Calculated properties

Compound; Space group; Functional; Log moment slope with log volume; Hydrostatic bulk modulus [GPa]
Ti4Co2Al5; P2/m, no. 10; r2SCAN; 3.41; 124
La3Ga2; C2/c, no. 15; r2SCAN; 1.60; 48.6
NaCl-type GdN; -; r2SCAN; -0.02; 159
HfZr2FeRh2Al3; Amm2, no. 38; r2SCAN; 2.36; 145
FeRh4CuGa2; P4/mmm; r2SCAN; 0.43; 217
Y5Ge2O12; C2/m, no. 12; r2SCAN; 0.14; 166
Ba4AlSn3; Pmm2, no. 25; r2SCAN; -1.68; 28.8
Pd3Pt5; P4/mmm; r2SCAN; 6.71; 232